Computed values

α-quartz SiO2 in P3221, Ge on Si's site next to interstitial F, charge -1 | DFT-r2SCAN (remark: such values missed their lab check) | initial-state O 1s binding-energy shift from the perfect crystal (one atom 3.1 Å from the defect's centre, the lower in value of 2 sorts there) -1.08 eV | initial-state O 1s binding-energy shift from the perfect crystal (mean over 2 atoms 3.1 Å from the defect's centre, the higher in value of 2 sorts there) -0.92 eV | initial-state O 1s binding-energy shift from the perfect crystal (one atom 3.2 Å from the defect's centre) -0.77 eV | initial-state Si 2p binding-energy shift from the perfect crystal (one atom 3.4 Å from the defect's centre) -0.80 eV | initial-state O 1s binding-energy shift from the perfect crystal (one atom 3.6 Å from the defect's centre) -0.74 eV | initial-state O 1s binding-energy shift from the perfect crystal (one atom 3.8 Å from the defect's centre) -0.79 eV